Calculated properties

Compound  Case  Theory  Work function with the adsorbate [eV]
adsorbate-free Ir (111) facet  intact adsorbed CF3, adsorbed at a surface density of 0.98 × 10¹⁴ per cm²  r2SCAN on r2SCAN+rVV10 geometries  5.98
Ru(0001)-p(2×2)-O (θ = 1/4, hcp sites)  intact adsorbed NH2, adsorbed at a surface density of 0.99 × 10¹⁴ per cm²  r2SCAN on r2SCAN+rVV10 geometries  4.81